First-principles data

WC gives Zn5Se2Te3 (space group R3m) a harmonic mean of the directional hole effective masses of 0.197 mₑ.
PBEsol gives a (110) film of GaP (about 10 Å thick) an a-axis lattice constant of 3.846 Å, a cell length b of 5.439 Å, a mean nearest-neighbor separation of 2.336 Å and a z_max − z_min of the atomic positions of 8.099 Å.
rev-vdW-DF2 predicts that a 2D sheet of 3R-NbSe2 (space group R3m) (1-layer) has a DOS near EF (about ±0.2 eV) of 0.895 states/eV per atom.
PBE predicts that a substitutional oxygen impurity at the nitrogen site (ON) (next to 3 Hf and 3 Zr) in HfZr2N3 (space group P-3m1) (site fraction 1/12) has a DOS near EF (about ±0.4 eV) of 0.324 states/eV per atom.
LDA gives a substitutional arsenic impurity at the sulfur site (AsS) (site 4 of 4) in Sn4S5TeSe2 (space group Cm) (site fraction 1/10) a DOS near EF (about ±0.4 eV) of 0.220 states/eV per atom.
HSE06@PBE gives a (1 0 0) slab of InAlN2 (space group Pna21) (11.5-Å-thick slab) a conduction band minimum below the vacuum level of 4.11 eV.
PBEsol gives BaMn2P2 (space group I4/mmm) an a-axis lattice constant of 3.764 Å, a unit cell dimension c of 12.64 Å, a D_calc of 5.734 g cm⁻³, a mean nearest-neighbor separation of 2.455 Å and a minimum atomic pair distance r_min of 2.246 Å.
PET-OMat-S (machine-learned potential) gives InGa2PSb2 (space group I-4m2) an average volume per atom of 28.8 A^3/atom.
PBE0@PBE gives gamma-P3N5 a theoretical lowest direct bandgap of 5.587 eV.
PBE gives B2 NiGa (space group Pm-3m) a DOS near EF (about ±0.4 eV) of 0.474 states/eV per atom.
SevenNet-l3i5 (machine-learned potential) predicts that Sn3PbTe4 (space group Pm-3m) has an average volume per atom of 33.6 A^3/atom.
LDA gives a sheet of Sn2SSe3 (space group Cm) (1 layer) (remark: doubtful) an ionisation energy of 6.23 eV.
vdW-DF2 predicts that AuCu2Al (space group Pmmm) (remark: doubtful: it relaxed to a cell whose proportions differ from the given one's by over 8%) has a DOS near EF (about ±0.2 eV) of 0.318 states/eV per atom, an average Fermi velocity of 9.656 10⁵ m/s, a Hill shear modulus of 20.81 GPa, a Young's modulus (Voigt–Reuss–Hill average) of 58.32 GPa, a Poisson's ratio νH in the Hill approximation of 0.401 and a longitudinal wave speed cL in a polycrystal of 3.674 km s⁻¹.
vdW-DF gives the (11-20) surface of Ga2PSb (space group R3m) (6.2 Å film) a conduction band minimum below the vacuum level of 4.61 eV.
PET-OMat-S (machine-learned potential) gives a (0 1 0) slab of Ti2SiGe (space group P-6m2) (3.5-Å-thick slab) a γ_surf of 1.35 J m-2.
r2SCAN predicts that the (010) surface of SnSi3 (space group Fmm2) (19.3 Å film, hydrogen-capped) has a theoretical bandgap of 0.60 eV.
PBEsol gives HfZrSi2O8 (space group I-4m2) an average volume per atom of 10.8 A^3/atom.
PBEsol gives a 2D sheet of PdPtBrCl3 a conduction band minimum below the vacuum level of 4.86 eV.
vdW-DF-C09 predicts that a 2D sheet of MnGaAlSe4 (space group R3m) (1-layer) has a theoretical bandgap of 0.00 eV.
HSE06@PBE gives a (11-20) slab of InAlPAs (space group P3m1) (10.3-Å-thick slab) a conduction band minimum below the vacuum level of 3.77 eV.
PBE predicts that Cd2Hg3SeTe4 (space group Imm2) has a Hill shear modulus of 12.75 GPa, a Young's modulus (Voigt–Reuss–Hill average) of 34.16 GPa, a Poisson's ratio νH in the Hill approximation of 0.339, a longitudinal wave speed cL in a polycrystal of 2.827 km s⁻¹, a vt (polycrystal) of 1.394 km s⁻¹ and a θD^el of 141.3 K.
r²SCAN+D3(BJ) predicts that a 2D sheet of rhombohedral Sb2Te3 (thickness of 2 layers) has a cleaving energy of 0.34 J m-2.
PET-OMat-S (machine-learned potential) predicts that CoFe (space group P2/c) has an E_form of 0.00 eV/atom.
MACE-MPA-0 (machine-learned potential) predicts that CaMgSnPBr3 (space group Pmmm) has a Hill shear modulus of 17.09 GPa, a Young's modulus (Voigt–Reuss–Hill average) of 43.96 GPa, a highest zone-center phonon frequency of the computed cell of 199.4 1/cm, a Poisson's ratio νH in the Hill approximation of 0.286, a longitudinal wave speed cL in a polycrystal of 3.879 km s⁻¹ and a vt (polycrystal) of 2.124 km s⁻¹.